[WC] orthorhombic YAlSi (space group Cmcm), (110) face, slab thickness = 14.8 Å (remark: doubtful: it includes the strain energy of another functional's geometry): surface energy = 1.63 J/m2
[r2SCAN] cubic Ag3CuI4 (space group P-43m): formation energy = -0.39 eV/atom
[PBE] orthorhombic SnGeSSe (space group Pmc21), (110) face, slab thickness = 8.8 Å: ionization energy = 4.83 eV
[PBE] orthorhombic TiNiSi, (100) face, slab thickness = 9.2 Å: surface energy = 2.66 J/m2
[PBE] zeta′-Ag2Ga, (10-10) face, slab thickness = 6.8 Å: mean distance to the nearest neighbour = 2.769 Å, distance between the film's outermost nuclei = 4.842 Å, shortest distance between two atoms = 2.739 Å
[HSE06] rhombohedral ordered Cd0.5Zn0.5Te (space group R3m): theoretical widest gap near the Fermi level = 1.536 eV, theoretical gap between filled and empty levels = 1.536 eV
[PBEsol] Cs4HfZrI12 (space group R-3m), neutral I vacancy (next to 1 Zr), 36-atom cell: mean outward shift of the defect site's first shell of neighbours = 0.383 Å, largest shift of a host atom = 0.419 Å
[PBEsol] orthorhombic ordered Ta0.25Nb0.75O2 (space group Cmmm): formation energy = -2.63 eV/atom
[PET-MAD-S 1.6 (machine-learned potential)] monoclinic NaAgLi2H8N4 (space group C2): volume = 9.8 Å³/atom
[LDA] tetragonal germanium diselenide (space group I-42d), (110) face, slab thickness = 8.6 Å (remark: doubtful: it includes the strain energy of another functional's geometry): surface energy = 0.64 J/m2
[PBE] triclinic SnGe2S4O2 (space group P1): hole mass (harmonic mean over directions) = 0.964 m_e, energy of mixing from SnGe2O6 and SnGe2S6 in the C2 structure = 33.63 meV/atom
[PBE] monoclinic NbCr3C4 (space group C2/m), (100) face, slab thickness = 14.4 Å: work function = 3.93 eV
[PBEsol] trigonal SnGeSi (space group P3m1), neutral vacancy on the Sn sublattice (next to 4 Ge), 24-atom host supercell: density of states within about 0.4 eV of the Fermi level = 0.333 states/eV per atom
[WC] monoclinic ordered Sn0.5Si0.5O2 (space group P21) (remark: doubtful: it includes the strain energy of another functional's geometry): formation energy = -2.07 eV/atom
[PBEsol] A-type lanthanum(III) oxide, (0001) face, slab thickness = 12.1 Å: ionization energy = 5.55 eV
[HSE06] rhombohedral Li2TaNbO6 (space group R3) (remark: doubtful: it includes the strain energy of another functional's geometry): energy of mixing from LiNbO3 and LiTaO3 in the R3c structure = 2.489 meV/atom
[WC] HfWNi4, (100) slab, thickness ≈ 8 Å, indexed as {001} in the underlying tetragonal cell, Pt substituted for the outermost Ni: theoretical band gap = 0.00 eV
[LDA] face-centered cubic zirconium, (001) face, slab thickness = 4.5 Å (remark: doubtful: it includes the strain energy of another functional's geometry): surface energy = 1.50 J/m2; vs expt.: Zr (α (hcp), P63/mmc): mean surface energy = 1.9 J/m²
[PBE+D3(BJ)] cubic disodium sulfide (space group Fm-3m), (110) face, slab thickness = 15.8 Å (remark: doubtful: it includes the strain energy of another functional's geometry): surface energy = 0.61 J/m2
[LDA] monoclinic TiV3Pd4Si4 (space group Pm): density of states within about 0.4 eV of the Fermi level = 0.790 states/eV per atom, largest spin moment on one atom = 0.006 μB
[HSE06@PBE] trigonal GaAl2P3 (space group P3m1), (11-20) face, slab thickness = 5.8 Å: theoretical smallest direct gap = 1.336 eV
[r2SCAN] SnSi2 (space group I41/amd), (101) surface, 12.0 Å film, hydrogen-capped: theoretical band gap = 0.76 eV
[PBEsol] orthorhombic ScVGe2 (space group Pmn21), (100) face, slab thickness = 3.7 Å: work function = 4.21 eV
[HSE06@PBE] monoclinic Ge5SiP6 (space group Cm): theoretical band gap = 0.70 eV